DFT results

formula	symmetry	functional	computed band gap [eV]
Sr$_2$AuNi$_2$	Immm, orthorhombic	PBEsol	0.0